Task: estimate the GGA-PBEsol result for PuZn₂ (Fd3̄m).
Answer: density of states N(E) averaged over approximately EF ± 0.4 eV 1.803 states/eV per atom, spin polarisation near the Fermi level 67.92 % and maximum local spin moment 5.011 μB

Task: estimate the HSE result for RhCu₅Al₆ (Cmmm).
Answer: density of states N(E) averaged over approximately EF ± 0.4 eV 0.143 states/eV per atom

Task: estimate the rVV10 result for a neutral zinc interstitial (Znᵢ) in PdNiZn₅ (P4/mmm) (28-atom cell).
Answer: density of states N(E) averaged over approximately EF ± 0.4 eV 0.341 states/eV per atom

Task: estimate the r²SCAN result for a neutral molybdenum-site vacancy (V_Mo) (site 1 of 4) in Zr₄Mo₄CN₇ (Pm) (32-atom cell).
Answer: density of states N(E) averaged over approximately EF ± 0.4 eV 0.303 states/eV per atom

Task: estimate the HSE12s result for silicon-site arsenic (As_Si) in ZrCoSi (P4/nmm) (1 in 8).
Answer: density of states N(E) averaged over approximately EF ± 0.4 eV 0.427 states/eV per atom

Task: estimate the LDA (VWN) result for Cu3Au-type Pt₃Sn.
Answer: density of states N(E) averaged over approximately EF ± 0.4 eV 0.346 states/eV per atom

Task: estimate the GGA-PBEsol result for a neutral silicon-site vacancy (V_Si) (next to 3 Si) in Sn₃Si₄C₃ (Cm) (30-atom cell).
Answer: density of states N(E) averaged over approximately EF ± 0.4 eV 0.247 states/eV per atom

Q: What does LDA give for RbNpCuS₃ (Cmcm)?
A: The density of states N(E) averaged over approximately EF ± 0.4 eV is 1.086 states/eV per atom, the spin polarisation near the Fermi level is 99.94 % and the maximum local spin moment is 3.155 μB.

Q: What does HSE give for Sr5Al6 (P-6m2)?
A: The density of states N(E) averaged over approximately EF ± 0.4 eV is 0.514 states/eV per atom.

Q: What does HSE give for a neutral scandium interstitial (Scᵢ) in CaSc₂In₉ (P4/mmm) (24-atom cell)?
A: The density of states N(E) averaged over approximately EF ± 0.4 eV is 0.403 states/eV per atom.

Q: What does r2SCAN+rVV10 give for Ni substituting for Pd (site 2 of 3) in Ba2Pd4SnSb3 (C222) (1 in 12)?
A: The density of states N(E) averaged over approximately EF ± 0.4 eV is 0.502 states/eV per atom.

Q: What does GGA-PBEsol give for a neutral carbon-site vacancy (V_C) in RbAmCO₅ (P6₃/mmc) (48-atom cell) (remark: doubtful)?
A: The density of states N(E) averaged over approximately EF ± 0.4 eV is 0.342 states/eV per atom and the spin polarisation near the Fermi level is 99.53 %.